CdMgSSe (R3m) by PBEsol → bulk modulus 54 GPa
AlGaP2 (P-4m2) by PBEsol → bulk modulus 86 GPa